Formula; Symmetry; System; Method; Remark; Surface energy per unit area [J m⁻²]
La2TaN3O; Immm; (100) surface, 5.9 Å film; HSE06 hybrid DFT; -; 1.50
(100)-oriented CaNi2SiAs surface; I4mm, no. 107; 4.0 Å film; r2SCAN+rVV10; doubtful: it includes the strain energy of another functional's geometry; 1.38
Sr3Mg2Al4; C2/m; (010) surface, 4.8 Å film; vdW-DF3-opt1; doubtful: it includes the strain energy of another functional's geometry; 0.67
(110)-oriented Rh2ZnGe surface; Fm-3m, no. 225; 8.4 Å film; optB88-vdW; doubtful: it includes the strain energy of another functional's geometry; 1.17
(10-10)-oriented WCoGe surface; P-62m, no. 189; 5.2 Å film; r2SCAN+rVV10; doubtful: it includes the strain energy of another functional's geometry; 2.69
(110)-oriented TaPt2 surface; I4/mmm, no. 139; 9.5 Å film; r2SCAN+SOC; doubtful: it includes the strain energy of another functional's geometry; 1.94
Rh2MoO6; P42/mnm; (001) surface, 4.5 Å film; HISS; doubtful: it includes the strain energy of another functional's geometry; 2.05
(100)-oriented Pt2AgZn2 surface; P4/mbm, no. 127; 7.3 Å film; r2SCAN meta-GGA; -; 1.64